Computed values

WC (amorphous), melt-and-quench method; PBEsol (remark: some light atoms bonded to each other; a learned potential made the glass); separation of the closest pair of C atoms: 1.35 Å; shortest C–W nearest-neighbor distance: 1.94 Å; separation of the closest pair of W atoms: 2.52 Å
cubic tantalum nitride (space group Fm-3m, #225), random substitution of nitrogen by carbon, 6% of N sites, equivalent to 2.9 per 100 total lattice sites; PBEsol (remark: the perfect host distorts too); minimum interatomic distance r_min for C-C pairs: 3.06 Å; minimum C–N nearest-neighbor distance: 2.90 Å; minimum C–Ta nearest-neighbor distance: 2.13 Å; minimum interatomic distance r_min for N-N pairs: 2.79 Å; minimum N–Ta nearest-neighbor distance: 2.12 Å; minimum interatomic distance r_min for Ta-Ta pairs: 2.78 Å